Calculated properties

We ran PBE0-D3(BJ)/SMD//B3LYP-D4 with 12 explicit outer waters on the aqueous equilibrium C3H7NO2S ⇌ C3H6NO2S⁻ + H⁺ (ligand, in any protonation state: L-cysteinate) (remark: the method's mean absolute error on like measurements is 1.6 log units) and found that its ionisation constant pKa at 25 °C is 7.9.
When (benzene)(1,3-cyclohexadiene)ruthenium adsorbed on hydroxylated monoclinic ZrO2(-111), with 4.5 bridging OH per nm² (coverage 0.75 per nm², intact) is calculated with r2SCAN+rVV10, the substrate deformation energy E_def,sub is 0.12 eV, the ΔE_def of the adsorbate is 0.04 eV, the adsorbate-surface interaction energy relative to the deformed fragments is -1.11 eV and the non-local van der Waals contribution to the adsorption energy is -0.59 eV.